Computed values

- AuSn4 (010) [Ccce]/NbB2 (11-20) [P6/mmm]: r2SCAN+rVV10 interface separation energy 1.83 J/m^2, shortest interatomic distance across the interface 2.22 Å, contact potential difference -0.55 eV
- NiAs (10-10) [P6_3/mmc]/TlBiS2 (10-14) [R-3m]: r2SCAN+rVV10 (remark: this method failed a lab check: work of separation) interface separation energy 0.54 J/m^2
- P4/nmm LaOF(001) on P42/nmc HfO2(001): r2SCAN+rVV10 interface separation energy 1.86 J/m^2, shortest interatomic distance across the interface 2.07 Å, interface dipole -0.70 eV
- Ta (110) [Im-3m]/YP (100) [Fm-3m]: r2SCAN+rVV10 interface separation energy 2.64 J/m^2, shortest interatomic distance across the interface 2.49 Å, contact potential difference 0.87 eV
- Lu2Sn2O7 (110) [Fd-3m]/PbS (110) [Fm-3m]: r2SCAN+rVV10 interface separation energy 0.60 J/m^2, shortest interatomic distance across the interface 2.32 Å, interface dipole 0.08 eV
- Cu2ZnGeS4 (110) [I-42m]/YNiSb (110) [F-43m]: r2SCAN+rVV10 interface separation energy 1.70 J/m^2, shortest interatomic distance across the interface 2.32 Å, interface dipole 1.56 eV
- Ta2AlC (0001) [P6_3/mmc]/In2S3 (001) [I4_1/amd]: r2SCAN+rVV10 (remark: this method failed a lab check: work of separation) interface separation energy 3.03 J/m^2
- CdZnTe2 (100) [P-4m2] [zincblende (110)]/InGaP2 (112) [P-4m2] [zincblende (110)]: r2SCAN+rVV10 interface separation energy 0.56 J/m^2, shortest interatomic distance across the interface 2.27 Å, interface dipole -0.41 eV
- C2/c Cu6Sn5(110) on Pm-3m VTc(100): r2SCAN+rVV10 interface separation energy 3.63 J/m^2, shortest interatomic distance across the interface 2.53 Å, contact potential difference 0.51 eV
- Fe (110) [Im-3m]/CuI (110) [F-43m]: r2SCAN+rVV10 (remark: this method failed a lab check: work of separation) interface separation energy 1.48 J/m^2
- BaSnF6 (01-12) [R-3]/TiCoSb (110) [F-43m]: r2SCAN+rVV10 interface separation energy 1.56 J/m^2, shortest interatomic distance across the interface 1.92 Å, interface dipole 0.25 eV
- Al2Ge2O7 (11-1) [C2/c]/PbS (110) [Fm-3m]: r2SCAN+rVV10 interface separation energy 0.46 J/m^2, shortest interatomic distance across the interface 2.28 Å, interface dipole 1.17 eV
- MgCu2 (100) [Fd-3m]/ZnAs2 (100) [P2_1/c]: r2SCAN+rVV10 (remark: this method failed a lab check: work of separation) interface separation energy 1.29 J/m^2
- Zr (0001) [P6_3/mmc]/BeTe (110) [F-43m]: r2SCAN+rVV10 (remark: this method failed a lab check: work of separation) interface separation energy 1.91 J/m^2
- P6/mmm LaZn5(0001) on P21/c MoO2(010): r2SCAN+rVV10 interface separation energy 2.06 J/m^2, shortest interatomic distance across the interface 1.94 Å, contact potential difference -2.40 eV
- Sc2C (0001) [P-3m1]/InGaAs2 (112) [P-4m2] [zincblende (110)]: r2SCAN+rVV10 (remark: this method failed a lab check: work of separation) interface separation energy 2.49 J/m^2
- P63mc ZnO(11-20) on P2/c Lu2WO6(100): r2SCAN+rVV10 interface separation energy 1.47 J/m^2, shortest interatomic distance across the interface 2.03 Å, interface dipole 1.16 eV
- CoAl2O4 (100) [Fd-3m]/Ca3WO6 (001) [P2_1/c]: r2SCAN+rVV10 interface separation energy 3.12 J/m^2, shortest interatomic distance across the interface 1.72 Å, interface dipole 2.36 eV
- Ti2AlN (0001) [P6_3/mmc]/CaNb2O4 (010) [Pbcm]: r2SCAN+rVV10 (remark: this method failed a lab check: work of separation) interface separation energy 1.15 J/m^2
- ScAl3 (111) [Pm-3m]/Al4CO4 (110) [Cmc2_1]: r2SCAN+rVV10 (remark: this method failed a lab check: work of separation) interface separation energy 1.21 J/m^2
- LaMg (110) [Pm-3m]/InSe (0001) [P6_3/mmc]: r2SCAN+rVV10 (remark: this method failed a lab check: work of separation) interface separation energy 1.52 J/m^2
- F-43m BeTe(110) on I-42d CdSnP2(110), fit 4: r2SCAN+rVV10 interface separation work (W_sep) 0.57 J/m^2, shortest interatomic distance across the interface 2.12 Å, interface dipole -0.14 eV
- MgSiN2 (120) [Pna2_1]/BaAgSb (10-12) [P6_3/mmc]: r2SCAN+rVV10 interface separation energy 1.44 J/m^2, shortest interatomic distance across the interface 2.45 Å, interface dipole 0.41 eV
- MoSi2 (001) [I4/mmm]/La2O3 (110) [Ia-3]: r2SCAN+rVV10 (remark: this method failed a lab check: work of separation) interface separation energy 1.57 J/m^2
- TiSi2 (001) [Cmcm]/CdTe (110) [F-43m]: r2SCAN+rVV10 (remark: this method failed a lab check: work of separation) interface separation energy 0.84 J/m^2
- Pt3Sn (111) on a FeSi-structured CoSi (001) substrate: r2SCAN+rVV10 (remark: this method failed its lab check) work of interfacial separation per unit area 3.15 J/m^2, work of adhesion (lesser of the work of separation and twice the metal surface energy) 3.15 J/m^2, contact angle (CA) 32 deg
- Im-3m W(110) on P63mc InN(10-10): r2SCAN+rVV10 (remark: this method failed a lab check: work of separation) interface separation energy 3.17 J/m^2
- FePd (101) [P4/mmm]/BeO (0001)A [P6_3mc]: r2SCAN+rVV10 (remark: this method failed a lab check: work of separation) interface separation energy 1.85 J/m^2
- Pd (111) on an antifluorite-structured Li2O (110) substrate: r2SCAN+rVV10 (remark: this method failed a lab check: a work of adhesion's change between two substrates) work of interfacial separation per unit area 1.20 J/m^2, work of adhesion (lesser of the work of separation and twice the metal surface energy) 1.20 J/m^2, contact angle (CA) 111 deg
- WSe2 (0001) [P6_3/mmc]/GaP (100) [F-43m]: r2SCAN+rVV10 interface separation energy 0.33 J/m^2, shortest interatomic distance across the interface 3.02 Å, interface dipole -0.36 eV
- K (110) [Im-3m]/AuSn4 (001) [Ccce]: r2SCAN+rVV10 interface separation energy 0.98 J/m^2, shortest interatomic distance across the interface 3.34 Å, contact potential difference -1.83 eV
- SrGd2O4 (001) [Pnma]/SrTe (100) [Fm-3m]: r2SCAN+rVV10 interface separation energy 0.78 J/m^2, shortest interatomic distance across the interface 2.50 Å, interface dipole -0.33 eV